DFT results

| formula | symmetry | method | remark | energy of mixing from SnGe and SiGe in the F-43m structure [meV/atom] |
|---|---|---|---|---|
| Sn3SiGe4 | P-43m | PW91 | doubtful: it includes the strain energy of another functional's geometry | 31.51 |